Sc6Si2Te3Se (P-1), neutral Te vacancy (site 1 of 2), 36-atom cell, from the pure elements / rev-vdW-DF2 (remark: doubtful: it includes the strain energy of another functional's geometry) / formation enthalpy 3.60 eV